Compound  Space group  System  Method  Free-carrier plasma energy [eV]
orthorhombic Pd2B  #58  -  r2SCAN, from the optical spectrum  5.82
rhombohedral Li8OF3  #166  -  r2SCAN+rVV10, from the optical spectrum  3.99
triclinic AgBrCl  #2  wavelength: 633, thickness: 10  r2SCAN, from the optical spectrum  3.34
BaIn2Ga2  I4/mmm  -  r2SCAN, from the optical spectrum  4.09